Computed values

Within r2SCAN meta-GGA, the Zr-Bi compound Zr8Bi [I4/mmm] is found to have a bulk modulus B of 91 GPa. the Nd-Cu-Bi compound Nd3Cu3Bi4 [I-43d] was studied in r2SCAN meta-GGA, where its mass per unit volume equals 9.84 g cm⁻³. Within r2SCAN meta-GGA, the zirconium molybdenum oxide ZrMoO4 [Cmmm] (remark: the magnetic order is undecided) is found to have a largest site-resolved magnetic moment of 1.14 μB, a net magnetization of 0.32 T, a magnitude of the spin polarisation P at the Fermi energy of 100 % and an energy change from FM to the most stable non-FM ordering of 1 meV per magnetic atom. Within r²SCAN+rVV10, Sb4Te3Se3 [R3m] is found to have a ΔE_f of -0.21 eV/atom. the tin oxide Sn2O3 [R-3] (scheme: MBD-FI, parts: layers) was studied in HSE06+MBD-FI (on r²SCAN+rVV10's structures), where its HSE06 exfoliation energy per unit area with many-body dispersion (MBD-FI) equals 13.4 meV/Å². Co2La2O3Te2 [I4/mmm] was studied in derived from the RPA on the spins' coupling (on r²SCAN+U's orbitals), where its energy gain of the best antiparallel spin arrangement over parallel alignment in the random phase approximation equals 28 meV per magnetic atom. Within r2SCAN meta-GGA, the Ta-Ga-Al compound TaGaAl2 [I4/mmm] is found to have a mean atomic volume of 15.6 Å^3/atom. MnScO3 [P63cm] was studied in r2SCAN meta-GGA, where its bulk modulus B equals 191 GPa. Within r2SCAN meta-GGA, defect chalcopyrite Ga2MgSe4 is found to have a bulk modulus B of 38 GPa. Within r²SCAN+rVV10, Ge3TeSe2 [P-3m1] is found to have a net magnetization of 0.00 μB per atom. Within r2SCAN meta-GGA, the Sr-Rh-Cd compound SrRhCd [Pnma] is found to have a mean atomic volume of 23.5 Å^3/atom. Ti6SiC4 [Cmcm] was studied in r²SCAN+DMFT at 600 K with a fixed double counting, paramagnetic, where its paramagnetic DMFT band gap equals 0.0 eV, its DMFT mass renormalization equals 1.12, its DMFT Sommerfeld coefficient per mole of formula units equals 8.5 mJ/(mol K²), its maximum root-mean-square z component of the instantaneous local moment in DMFT equals 1.55 μB and its largest screened local moment along one axis from paramagnetic DMFT equals 0.09 μB. the scandium vanadium oxide Sc3VO6 [Ia-3] was studied in r²SCAN+U+rVV10, where its mean atomic volume equals 11.4 Å^3/atom. Within r²SCAN+U, Y2Cu2O5 [Pna21] is found to have a G of 54 GPa and a Young modulus of 143 GPa. LiAlGeS4 [I-4] was studied in r2SCAN meta-GGA, where its bulk modulus B equals 34 GPa. NaGaSn2N4 [I-42m] was studied in HSE06 hybrid DFT, where its calculated energy gap equals 1.58 eV. the sodium chromium oxide NaCr3O8 [C2/m] was studied in r²SCAN+U, where its mass per unit volume equals 3.24 g cm⁻³ and its E_hull (compound itself excluded from the hull) equals -22 meV per atom. Within r2SCAN meta-GGA, CsAlS2 [I4/mcm] is found to have a mean atomic volume of 28.0 Å^3/atom. the aluminum tin oxide Al2SnO5 [Pnnm] was studied in HSE06 hybrid DFT, where its calculated smallest direct band-gap energy E_g,dir equals 4.37 eV. cubic perovskite CaRbH3 was studied in HSE06 hybrid DFT, where its calculated energy gap equals 4.46 eV. the Nb-Au compound NbAu8 [I4/mmm] was studied in r2SCAN meta-GGA, where its calculated energy gap equals 0.00 eV. Within r²SCAN+U, Ba2Ti5O9 [Pmm2] is found to have a mass per unit volume of 5.49 g cm⁻³ and an E_hull (compound itself excluded from the hull) of 40 meV per atom. ilmenite-type TiZnO3 [R-3] was studied in r2SCAN meta-GGA, where its electronic part of the relative permittivity at the r²SCAN level equals 5.32. grattarolaite (Fe3O7P) [R3m] was studied in the RPA on the spins' coupling (on r²SCAN+U's orbitals), where its RPA ferromagnetic stabilization energy equals -166 meV per magnetic atom and its RPA cation–anion–cation exchange constant equals -41.6 meV. Within r2SCAN meta-GGA, wurtzite-derived Mg2SbN3 is found to have a mean atomic volume of 13.5 Å^3/atom. Within r2SCAN meta-GGA, the strontium silver germanide SrAg6Ge2 [P4/mmm] is found to have a mean atomic volume of 19.7 Å^3/atom. GaLiSi2O6 clinopyroxene [C2/c] was studied in r2SCAN meta-GGA, where its mass per unit volume equals 3.74 g cm⁻³, its E_hull (compound itself excluded from the hull) equals 13 meV per atom and its cohesion energy equals 5.79 eV/atom. the Y-Ni-Al compound YNiAl5 [Cmcm] was studied in r2SCAN meta-GGA, where its mean atomic volume equals 18.5 Å^3/atom. Within HSE06 hybrid DFT, the silver gallium aluminum selenide Ag2GaAlSe4 [I-4] is found to have a ΔE_f of -0.67 eV/atom. a (0001)-oriented layered RhLiO2 surface [R-3m] was studied in r2SCAN meta-GGA, where its surface energy equals 0.92 J m-2. Y2AsS [R-3m] was studied in the RPA on formation and cohesion (on r²SCAN's orbitals) (remark: from grey As), where its formation energy in the random phase approximation equals -2.03 eV/atom. Within r2SCAN meta-GGA, the Sc-Ni-Ga compound Sc2Ni3Ga5 [Cmc21] is found to have a net magnetization of 0.00 μB per atom.